Computed values

AlCuCo<sub>2</sub> (No. 15), (001) facet, 6.2-Å-thick slab | r²SCAN | work function 4.65 eV
NbRuO<sub>4</sub> (No. 65) | BLYP | average DOS within approximately ±0.4 eV of the Fermi level 0.634 states/eV per atom | largest atomic spin magnetic moment 0.001 Bohr magnetons
Zr4C3N (Pm-3m), neutral Zr vacancy (next to 4 C and 2 N), 32-atom cell | PBEsol | average DOS within approximately ±0.4 eV of the Fermi level 0.202 states/eV per atom
NiPtSi<sub>2</sub> (No. 31), (100) facet, 3.5-Å-thick slab | PBE | average DOS within approximately ±0.2 eV of the Fermi level 0.583 states/eV per atom
Sn<sub>3</sub>Sr<sub>2</sub>BaO<sub>9</sub> (No. 164) | PBE | m<sub>e</sub>* 0.16 mₑ
CuPt-ordered In<sub>0.5</sub>Al<sub>0.5</sub>P (No. 160), (11-20) facet, 6.1-Å-thick slab | PBE | specific surface energy 0.73 J/m2
Cu<sub>3</sub>Mn<sub>2</sub> (No. 12) | PBE | magnetic moment per atom 1.34 μB/atom
MnV (No. 221), (110) facet, 4.0-Å-thick slab | PBE (remark: doubtful) | average DOS within approximately ±0.2 eV of the Fermi level 1.212 states/eV per atom
brucite-type H<sub>2</sub>FeO<sub>2</sub>, free-standing 2D crystal, number of layers: 1 | r2SCAN+rVV10 | cleavage energy E<sub>cl</sub> 0.69 J/m2
RuSi<sub>2</sub> (No. 225) | PBE | volume 15.3 A^3/atom
MnP-type nickel monosilicide (No. 62), (001) facet, 5.5-Å-thick slab | MACE-MPA-0 (machine-learned potential) | specific surface energy 1.81 J/m2
RuRh (C2), (100) surface, 12.6 Å film | LDA | average DOS within approximately ±0.2 eV of the Fermi level 1.147 states/eV per atom